bare Cu(111), Zr atom (bonded to 4 N, and to Cu of the surface) of intact adsorbed Zr(NMe2)4, coverage 0.67 per nm² | r2SCAN+rVV10 | length of the shortest zirconium–nitrogen bond 2.05 angstrom | longest Zr-N bond distance 2.16 angstrom | Zr–Cu(surf) bond length 3.04 angstrom | height h above the top non-H atom of the adsorbate-free slab 2.8 angstrom
Si(100)-(2×1), with one H on each dimer atom, Zr atom (in C9H17N2Zr; bonded to 2 N and 5 C, and to Si of the surface) of the adsorbed product of the step Si-H* + ZrCp(NMe2)3 → Si-Zr(C5H5)(NMe2)2* + HNMe2, coverage 0.85 per nm² | r2SCAN+rVV10 (remark: the product may have lower forms) | length of the shortest zirconium–nitrogen bond 2.01 angstrom | longest Zr-N bond distance 2.05 angstrom | length of the shortest zirconium–carbon bond 2.50 angstrom | longest Zr-C bond distance 2.57 angstrom | Zr–Si(surf) bond length 2.86 angstrom | height h above the top non-H atom of the adsorbate-free slab 2.9 angstrom